First-principles data

Compound	Space group	System	Functional	Result
HgAg2O4	I41/a, tetragonal	-	PBE0	calculated width of the largest electronic gap close to EF 2.553 eV; calculated HOMO-LUMO energy gap ΔEHL 2.553 eV
Ba2CuGe2O7	P-421m	(100) surface, 12.7 Å film	r2SCAN+rVV10	surface energy σ 1.65 J/m2